Calculated properties

According to r2SCAN, tetragonal WAl2O6 [No. 136] has a net magnetic moment of 0.00 μB per atom. At the Boltzmann equation in the hybrid HSE06, with Ag's mass set to 63.5 level, cubic GaCo4AgSe8 [No. 216] (temperature: 300, mass of: Ag, mass: 63.5) shows a share of the lattice thermal conductivity that is tunnelling between modes at 300 K by the Boltzmann equation in HSE06, with one element's mass changed of 2.30 %, a share of the heat-carrying phonons' scattering that is by four-phonon collisions at 300 K by the Boltzmann equation in HSE06, with one element's mass changed of 3.7 %, a free path beyond which half of the heat is carried at 300 K by the Boltzmann equation in HSE06, with one element's mass changed of 149.9 nm, a lattice thermal conductivity along a at 300 K by the Boltzmann equation in HSE06, with one element's mass changed of 10.50 W/(m K), a lattice thermal conductivity along b at 300 K by the Boltzmann equation in HSE06, with one element's mass changed of 10.50 W/(m K) and a lattice thermal conductivity along c at 300 K by the Boltzmann equation in HSE06, with one element's mass changed of 10.50 W/(m K). At the r2SCAN level, the (10-1) surface of Li2Zn3Ti6O16 [P21] shows a surface energy of 0.78 J/m². According to r2SCAN, Zr9TiIn2 [Pmmm] has a volume of 22.5 Å³ per atom. According to PBEsol, rhombohedral NiZnLa2O6 [No. 148] (compare: mixture) has a volume in PBEsol of 11.33 Å³ per atom and a formation energy in PBEsol of -2.342 eV per atom. According to r2SCAN, the (101) surface plane of tetragonal V5Ge2B [No. 140] has a surface energy of 2.25 J/m². According to AMSET without the carriers' screening of phonons (r2SCAN's bands fitted to HSE06's, with spin-orbit coupling), monoclinic GeSi2Se6 [No. 15] has a share of polar phonons in the pure crystal's scattering of holes at 600 K of 93 %, a ratio of the best axis's peak power factor with holes at 600 K by AMSET to the worst axis's at that doping of 2.7, a peak power factor with holes at 600 K by AMSET along the best axis of 5.5 μW/(cm K²), a conductivity with 10¹⁹ holes per cm³ at 600 K by AMSET of 5 S/cm and a mobility with 10¹⁹ holes per cm³ at 600 K by AMSET of 3 cm²/(V s). At the r2SCAN level, the (111) surface plane of double perovskite TiMnLa2O6 shows a surface energy of 1.07 J/m². According to a fit to the RPA's screening (on r2SCAN's bands), Cu2GaAlTe4 [I-4] has an inverse range of the screening of 1.18 Å⁻¹. According to r2SCAN, CuHgSe2 [I-42d] has a free path beyond which half of the heat is carried at 300 K by the Boltzmann equation in r2SCAN of 81.4 nm and a share of the heat-carrying phonons' scattering that is by four-phonon collisions at 300 K by the Boltzmann equation in r2SCAN of 27.7 %. At the HSE06 level, monoclinic Ti2K2O5 [No. 12] shows a calculated band gap of 5.18 eV. At the HSE06 level, KO3 [I4/mcm] shows a calculated band gap of 3.36 eV. According to DD-r2SCANH with spin-orbit coupling, chalcopyrite AlLiTe2 has a calculated band gap of 3.35 eV. According to r2SCAN, NaTl-type CdLi [No. 227] has a shear modulus of 18 GPa and a Young's modulus of 47 GPa. According to r2SCAN, hexagonal SnIrMg2 [No. 194] has a volume of 19.2 Å³ per atom. At the linear response in r2SCAN level, monoclinic V2Zr2C3 [No. 12] shows an electron-phonon coupling λ of 0.39.